First-principles data

crystal & system & method & shortest bond length of Sr at its most favourable position at the domain wall [Å] & Bader charge of Sr at its most stable site at the domain wall [e] & shortest bond length of Sr in the energetically favoured domain [Å] & Bader charge on Sr in the energetically favoured domain [e] \\
\hline
substitutional Sr on the Hf site at the 90° head-to-tail (011) domain wall of orthorhombic Pca2_1 HfO$_{2}$ & twin operation: (a,c,b) (b↔c), charge: -2, defect coordinates (nonpolar parent cell): (0, 0, 0), wall area/defect: 74 Å² & r2SCAN+rVV10 & 2.25 & 1.58 & 2.24 & 1.58 \\